Calculated properties

Within r2SCAN, SiGe4C (P3m1) (P = 4.5 GPa) (remark: without LO-TO splitting) is found to have a highest phonon wavenumber at q = 0 (without LO–TO splitting) of 669 cm⁻¹.
SrGa2P2 (R-3m) was studied in PBEsol (remark: without LO-TO splitting), where its highest phonon wavenumber at q = 0 (without LO–TO splitting) equals 306 cm⁻¹.
Within r2SCAN, Si3Se4 (Pbam) (remark: doubtful: it relaxed to a cell whose proportions differ from the given one's by over 8%; without LO-TO splitting) is found to have a highest phonon wavenumber at q = 0 (without LO–TO splitting) of 385 cm⁻¹.
TiZnAl (P-6m2) was studied in r2SCAN (remark: without LO-TO splitting), where its highest phonon wavenumber at q = 0 (without LO–TO splitting) equals 363 cm⁻¹.
Fe2Ni2Ga (R-3m) was studied in PBEsol (remark: without LO-TO splitting), where its highest phonon wavenumber at q = 0 (without LO–TO splitting) equals 265 cm⁻¹.
LaGe5 (Immm) (+2.25% (100) biaxial strain) was studied in LDA (remark: without LO-TO splitting), where its highest phonon wavenumber at q = 0 (without LO–TO splitting) equals 202 cm⁻¹.
GaAl3BP5 (R3m) (+2% biaxial (0001) strain at constant perpendicular cell length) was studied in PBEsol (remark: without LO-TO splitting), where its highest phonon wavenumber at q = 0 (without LO–TO splitting) equals 708 cm⁻¹.
Within rev-vdW-DF2, HfSe2 (hafnium diselenide) (R-3m) (P = 2 GPa) (remark: without LO-TO splitting) is found to have a highest phonon wavenumber at q = 0 (without LO–TO splitting) of 218 cm⁻¹.
Within PET-OMAD-S (machine-learned potential), Al2S2Se (Imm2) (remark: without LO-TO splitting) is found to have a highest phonon wavenumber at q = 0 (without LO–TO splitting) of 435 cm⁻¹.
Within PET-MAD-S 1.6 (machine-learned potential), Tl3AsSe3 (thallium arsenic selenide) (R3m) (remark: without LO-TO splitting) is found to have a highest phonon wavenumber at q = 0 (without LO–TO splitting) of 237 cm⁻¹.
Within PBEsol, ZrHfMo (I4mm) (remark: without LO-TO splitting) is found to have a highest phonon wavenumber at q = 0 (without LO–TO splitting) of 187 cm⁻¹.
Within HSE06, YNi2SiP (I4mm) (remark: without LO-TO splitting) is found to have a highest phonon wavenumber at q = 0 (without LO–TO splitting) of 415 cm⁻¹.